According to LAK + Boltzmann transport with a constant relaxation time, cubic H₂Ta (space group Fm3̄m, No. 225) (r2SCAN structure) (remark: the same calculation in r2SCAN missed its lab check on Hall coefficients for a constant mean free path) has an ordinary low-field Hall coefficient R_H at 295 K (negative for electrons) of -1.66 ×10⁻¹⁰ m³/C.

According to HSE06 + Boltzmann transport with a constant relaxation time, cubic HfOs (space group Pm3̄m, No. 221) (r2SCAN structure) (remark: the same calculation in r2SCAN missed its lab check on Hall coefficients for a constant mean free path) has an ordinary low-field Hall coefficient R_H at 295 K (negative for electrons) of 9.88 ×10⁻¹⁰ m³/C.